Simulation summary

Ga₂SbAs [I4̄2d]; r2SCAN+rVV10; magnetic moment 0.00 μB per atom
Cu₁₀K₂S₇ [C2]; r²SCAN; mass per unit volume 4.71 g/cm³; ΔE vs. competing phases 19 meV/atom; atomization energy per atom 3.69 eV atom⁻¹; DOS(EF) 0.41 per eV per atom
Rh₂LaCaGe₂ [P4/nmm], (001) slab; r²SCAN; work function 2.28 eV
In₃Ir₃B [P6̄2m]; r²SCAN; mass per unit volume 13.17 g/cm³; ΔE vs. competing phases -16 meV/atom; atomization energy per atom 5.27 eV atom⁻¹; DOS(EF) 0.27 per eV per atom